DFT results

[r²SCAN] tetragonal V2CuAl (I4/mmm, tetragonal): 3d-projected electron count per V site in the occupied bands = 4.0, occupied V 3d band center relative to the Fermi level = -1.50 eV, 3d-projected electron count per Cu site in the occupied bands = 9.6, occupied Cu 3d band center relative to the Fermi level = -3.48 eV, 3p-projected electron count per Al site in the occupied bands = 2.6, occupied Al 3p band center relative to the Fermi level = -3.07 eV
[r2SCAN+rVV10] half-Heusler lanthanum platinum bismuthide: 6s-projected electron count per Bi site in the occupied bands = 1.7, occupied Bi 6s band center relative to the Fermi level = -11.10 eV, 6p-projected electron count per Bi site in the occupied bands = 3.5, occupied Bi 6p band center relative to the Fermi level = -2.72 eV
[r²SCAN] KZnBP2O8 (C2/c): 3p-projected electron count per K site in the occupied bands = 6.0, centroid of the occupied K 3p PDOS (E_VBM = 0) = -10.88 eV, 3d-projected electron count per Zn site in the occupied bands = 9.9, centroid of the occupied Zn 3d PDOS (E_VBM = 0) = -3.62 eV, 2p-projected electron count per B site in the occupied bands = 1.1, centroid of the occupied B 2p PDOS (E_VBM = 0) = -6.78 eV
[r²SCAN] trigonal CsInMo2O8 (P-3m1, trigonal): 5p-projected electron count per Cs site in the occupied bands = 6.0, centroid of the occupied Cs 5p PDOS (E_VBM = 0) = -5.30 eV, 5s-projected electron count per In site in the occupied bands = 0.5, centroid of the occupied In 5s PDOS (E_VBM = 0) = -5.35 eV, 5p-projected electron count per In site in the occupied bands = 0.7, centroid of the occupied In 5p PDOS (E_VBM = 0) = -3.57 eV
[r2SCAN+rVV10] orthorhombic C4H7N2O3PZn (P2_12_12_1, orthorhombic): 3d-projected electron count per Zn site in the occupied bands = 9.9, centroid of the occupied Zn 3d PDOS (E_VBM = 0) = -3.99 eV, 2p-projected electron count per C site in the occupied bands = 2.8, centroid of the occupied C 2p PDOS (E_VBM = 0) = -4.77 eV, 3p-projected electron count per P site in the occupied bands = 1.4, centroid of the occupied P 3p PDOS (E_VBM = 0) = -5.19 eV
[r²SCAN] tetragonal Y5Ag2In (I4/mcm, tetragonal): 4d-projected electron count per Y site in the occupied bands = 2.0, occupied Y 4d band center relative to the Fermi level = -1.33 eV, 4d-projected electron count per Ag site in the occupied bands = 9.7, occupied Ag 4d band center relative to the Fermi level = -5.37 eV, 5s-projected electron count per In site in the occupied bands = 1.2, occupied In 5s band center relative to the Fermi level = -5.60 eV
[r2SCAN+rVV10] Sr6Bi2SbI3 (C2/m): 5p-projected electron count per Sb site in the occupied bands = 5.0, centroid of the occupied Sb 5p PDOS (E_VBM = 0) = -0.90 eV, 5p-projected electron count per I site in the occupied bands = 5.7, centroid of the occupied I 5p PDOS (E_VBM = 0) = -4.14 eV
[r²SCAN] NaSb(PO4)2 (C2/m): 5s-projected electron count per Sb site in the occupied bands = 0.7, centroid of the occupied Sb 5s PDOS (E_VBM = 0) = -10.44 eV, 5p-projected electron count per Sb site in the occupied bands = 1.1, centroid of the occupied Sb 5p PDOS (E_VBM = 0) = -7.19 eV, 3p-projected electron count per P site in the occupied bands = 1.1, centroid of the occupied P 3p PDOS (E_VBM = 0) = -5.42 eV
[r²SCAN] NpCoGe (P-1): 6d-projected electron count per Np site in the occupied bands = 2.6, occupied Np 6d band center relative to the Fermi level = -2.56 eV, 5f-projected electron count per Np site in the occupied bands = 4.1, occupied Np 5f band center relative to the Fermi level = -0.97 eV, 3d-projected electron count per Co site in the occupied bands = 7.8, occupied Co 3d band center relative to the Fermi level = -2.22 eV
[r²SCAN] rhombohedral TiTa3Fe8 (R3m, rhombohedral): 3d-projected electron count per Ti site in the occupied bands = 2.9, occupied Ti 3d band center relative to the Fermi level = -2.19 eV, 5d-projected electron count per Ta site in the occupied bands = 4.1, occupied Ta 5d band center relative to the Fermi level = -2.66 eV, 3d-projected electron count per Fe site in the occupied bands = 6.7, occupied Fe 3d band center relative to the Fermi level = -2.77 eV
[r2SCAN+rVV10] monoclinic Cs2Cu2CdBr6 (C2/m, monoclinic): 5p-projected electron count per Cs site in the occupied bands = 6.0, centroid of the occupied Cs 5p PDOS (E_VBM = 0) = -8.05 eV, 3d-projected electron count per Cu site in the occupied bands = 9.8, centroid of the occupied Cu 3d PDOS (E_VBM = 0) = -1.07 eV, 4d-projected electron count per Cd site in the occupied bands = 10, centroid of the occupied Cd 4d PDOS (E_VBM = 0) = -8.63 eV
[r²SCAN] tetragonal SrPt2AlSi (P4/nmm, tetragonal): 5d-projected electron count per Pt site in the occupied bands = 9.1, occupied Pt 5d band center relative to the Fermi level = -3.99 eV, 3p-projected electron count per Al site in the occupied bands = 2.2, occupied Al 3p band center relative to the Fermi level = -3.48 eV, 3p-projected electron count per Si site in the occupied bands = 3.0, occupied Si 3p band center relative to the Fermi level = -3.99 eV
[r²SCAN] Sr2ZrPt4Ga3 (P-4m2): 4d-projected electron count per Zr site in the occupied bands = 3.0, occupied Zr 4d band center relative to the Fermi level = -2.71 eV, 5d-projected electron count per Pt site in the occupied bands = 9.0, occupied Pt 5d band center relative to the Fermi level = -3.68 eV, 4s-projected electron count per Ga site in the occupied bands = 1.3, occupied Ga 4s band center relative to the Fermi level = -6.83 eV
[r²SCAN] hexagonal TaVGeC (P-6m2, hexagonal): 4p-projected electron count per Ge site in the occupied bands = 2.8, occupied Ge 4p band center relative to the Fermi level = -3.69 eV, 2p-projected electron count per C site in the occupied bands = 3.3, occupied C 2p band center relative to the Fermi level = -4.93 eV
[r2SCAN+rVV10] triclinic MoSe4I (P-1, triclinic): 4d-projected electron count per Mo site in the occupied bands = 5.1, 4p-projected electron count per Se site in the occupied bands = 4.0, centroid of the occupied Se 4p PDOS (E_VBM = 0) = -3.29 eV, 5p-projected electron count per I site in the occupied bands = 5.3, centroid of the occupied I 5p PDOS (E_VBM = 0) = -1.18 eV
[r²SCAN] monoclinic ZrCr5P3 (P2_1/m, monoclinic): 4d-projected electron count per Zr site in the occupied bands = 3.2, occupied Zr 4d band center relative to the Fermi level = -2.92 eV, 3d-projected electron count per Cr site in the occupied bands = 5.2, occupied Cr 3d band center relative to the Fermi level = -2.32 eV, 3p-projected electron count per P site in the occupied bands = 3.7, occupied P 3p band center relative to the Fermi level = -5.03 eV
[r2SCAN+U] Cs3Pu2Br9 (P-3m1): 5p-projected electron count per Cs site in the occupied bands = 6.0, centroid of the occupied Cs 5p PDOS (E_VBM = 0) = -7.59 eV, 6d-projected electron count per Pu site in the occupied bands = 2.0, 5f-projected electron count per Pu site in the occupied bands = 5.3, centroid of the occupied Pu 5f PDOS (E_VBM = 0) = -0.55 eV, 4p-projected electron count per Br site in the occupied bands = 5.4
[r²SCAN] tetragonal LiPuOSe (P4/nmm, tetragonal): 4p-projected electron count per Se site in the occupied bands = 5.0, centroid of the occupied Se 4p PDOS (E_VBM = 0) = -3.43 eV
[r²SCAN] monoclinic La2Ru2Zn (C2/c, monoclinic): 3d-projected electron count per Zn site in the occupied bands = 9.9, occupied Zn 3d band center relative to the Fermi level = -7.04 eV
[r2SCAN+rVV10] BiSe2 (C2/m): 6s-projected electron count per Bi site in the occupied bands = 2.0, centroid of the occupied Bi 6s PDOS (E_VBM = 0) = -10.55 eV, 6p-projected electron count per Bi site in the occupied bands = 2.3, 4p-projected electron count per Se site in the occupied bands = 4.4, centroid of the occupied Se 4p PDOS (E_VBM = 0) = -2.62 eV
[r²SCAN] cubic ZrBe13 (Fm-3c, cubic): 4d-projected electron count per Zr site in the occupied bands = 2.8, occupied Zr 4d band center relative to the Fermi level = -2.24 eV
[r²SCAN] orthorhombic Rb2BiWO4(PO4) (Ibca, orthorhombic): 5d-projected electron count per W site in the occupied bands = 3.2, centroid of the occupied W 5d PDOS (E_VBM = 0) = -3.67 eV, 3p-projected electron count per P site in the occupied bands = 1.0, centroid of the occupied P 3p PDOS (E_VBM = 0) = -4.68 eV, 2p-projected electron count per O site in the occupied bands = 5.0, centroid of the occupied O 2p PDOS (E_VBM = 0) = -2.30 eV
[r²SCAN] monoclinic Ti3CuIn (C2/m, monoclinic): 3d-projected electron count per Ti site in the occupied bands = 2.9, occupied Ti 3d band center relative to the Fermi level = -1.31 eV, 3d-projected electron count per Cu site in the occupied bands = 9.7, occupied Cu 3d band center relative to the Fermi level = -3.50 eV, 5s-projected electron count per In site in the occupied bands = 1.2, occupied In 5s band center relative to the Fermi level = -6.17 eV
[r²SCAN] Sc5Co4Si10 (P4/mbm): 3d-projected electron count per Sc site in the occupied bands = 2.0, occupied Sc 3d band center relative to the Fermi level = -2.40 eV, 3d-projected electron count per Co site in the occupied bands = 8.1, occupied Co 3d band center relative to the Fermi level = -2.20 eV, 3p-projected electron count per Si site in the occupied bands = 2.9, occupied Si 3p band center relative to the Fermi level = -3.78 eV
[r²SCAN] monoclinic K3CrRh2Se6 (C2/m, monoclinic): 4p-projected electron count per Se site in the occupied bands = 4.7, centroid of the occupied Se 4p PDOS (E_VBM = 0) = -2.68 eV
[r²SCAN] monoclinic Ba3Au3Zn (C2/m, monoclinic): 5p-projected electron count per Ba site in the occupied bands = 6.0, occupied Ba 5p band center relative to the Fermi level = -14.23 eV, 5d-projected electron count per Au site in the occupied bands = 9.8, occupied Au 5d band center relative to the Fermi level = -4.62 eV, 3d-projected electron count per Zn site in the occupied bands = 10, occupied Zn 3d band center relative to the Fermi level = -7.66 eV
[r²SCAN] hexagonal Sc4InN2S (P-6m2, hexagonal): 3d-projected electron count per Sc site in the occupied bands = 1.6, occupied Sc 3d band center relative to the Fermi level = -2.83 eV, 5s-projected electron count per In site in the occupied bands = 1.2, occupied In 5s band center relative to the Fermi level = -5.16 eV, 5p-projected electron count per In site in the occupied bands = 2.3, occupied In 5p band center relative to the Fermi level = -2.14 eV
[r²SCAN] hexagonal Ba5Os2O9Br2 (P6_3/mmc, hexagonal): 5p-projected electron count per Ba site in the occupied bands = 5.9, centroid of the occupied Ba 5p PDOS (E_VBM = 0) = -12.28 eV, 5d-projected electron count per Os site in the occupied bands = 5.3, centroid of the occupied Os 5d PDOS (E_VBM = 0) = -4.51 eV, 2p-projected electron count per O site in the occupied bands = 5.0, centroid of the occupied O 2p PDOS (E_VBM = 0) = -3.40 eV
[r²SCAN] orthorhombic Ce2ThO6 (Immm, orthorhombic): 5d-projected electron count per Ce site in the occupied bands = 1.3, centroid of the occupied Ce 5d PDOS (E_VBM = 0) = -2.52 eV, 4f-projected electron count per Ce site in the occupied bands = 0.9, centroid of the occupied Ce 4f PDOS (E_VBM = 0) = -1.03 eV, 6d-projected electron count per Th site in the occupied bands = 1.3, centroid of the occupied Th 6d PDOS (E_VBM = 0) = -2.58 eV
[r²SCAN] tetragonal EuGa4 (I4/mmm, tetragonal): 4p-projected electron count per Ga site in the occupied bands = 2.1, occupied Ga 4p band center relative to the Fermi level = -3.73 eV
[r²SCAN] tetragonal BaCa2Bi2O7 (I4/mmm, tetragonal): 5p-projected electron count per Ba site in the occupied bands = 5.9, occupied Ba 5p band center relative to the Fermi level = -12.72 eV, 6s-projected electron count per Bi site in the occupied bands = 1.4, occupied Bi 6s band center relative to the Fermi level = -9.07 eV, 6p-projected electron count per Bi site in the occupied bands = 1.2, occupied Bi 6p band center relative to the Fermi level = -4.86 eV
[r²SCAN] tetragonal Ta5CrMn4 (P4/mmm, tetragonal): 5d-projected electron count per Ta site in the occupied bands = 4.0, occupied Ta 5d band center relative to the Fermi level = -2.69 eV, 3d-projected electron count per Cr site in the occupied bands = 5.2, occupied Cr 3d band center relative to the Fermi level = -1.70 eV, 3d-projected electron count per Mn site in the occupied bands = 6.0, occupied Mn 3d band center relative to the Fermi level = -1.86 eV